## Si dangling bond (backed by two Ge and one O) with As in place of the Si near the interface of HfO2/SiO2 on Si0.75Ge0.25(001) strained to Si, d = 0.4 Å from interface 4 into Si0.75Ge0.25, lower Si0.75Ge0.25(001)/SiO2 interface
HSE06 hybrid DFT results
remark: one site in one model; not checked against measurements
passivation reaction energy (negative if exothermic) exchanging atoms with grey As and Si (Fermi level at mid-gap of Si0.75Ge0.25): -0.17 eV

## Si dangling bond (backed by two N and one O) with As in place of the Si near the interface of SiO2 on Si3N4, 0.7 Å deep in a-Si3N4, measured from interface 2
HISS results
remark: one site in one model; not checked against measurements
passivation reaction energy (negative if exothermic) exchanging atoms with grey As and Si (Fermi level at mid-gap of amorphous Si3N4): 1.17 eV